First-principles data

Measurements on Dy3CuGeS7 (P63) find a density of 5.839 g/cm³ (hexagonal, calculated from X-ray cell). Within r2SCAN, Dy3CuGeS7 (P63) (remark: 4f levels left out) is found to have a hull distance of 0.0 meV/atom and a ρ of 5.78 g/cm^3. Within r²SCAN+rVV10, Cs3Sr2SnBr9 (P-3m1) is found to have a dNN(Sn–Br) of 2.91 Å, a dNN(Sr–Br) of 2.95 Å and a dNN(Cs–Br) of 4.11 Å.